amorphous Zr2Al2O7, As on Al's site, mean over sites; hybrid DFT (HSE06) (remark: this method failed its lab check; a learned potential made the glass); effective correlation energy U (charge +1): -1.33 eV; effective correlation energy U (charge 0): 2.85 eV
amorphous Al53B40Si7 oxide; r2SCAN with HSE06's shift (remark: a learned potential made the glass); calculated Tauc gap: 6.628 eV; refractive index at 633 nm: 1.570
amorphous Al60Ti40 oxide; r2SCAN+rVV10 (remark: a learned potential made the glass); harmonic heat capacity (100 K): 0.223 J/(g K); harmonic heat capacity (150 K): 0.387 J/(g K); harmonic heat capacity (200 K): 0.529 J/(g K); harmonic heat capacity (250 K): 0.641 J/(g K); harmonic heat capacity (300 K): 0.729 J/(g K); harmonic heat capacity (400 K): 0.846 J/(g K)
amorphous Ge43Se40Si17; r2SCAN+rVV10 (remark: a learned potential made the glass); density: 4.37 g/cm³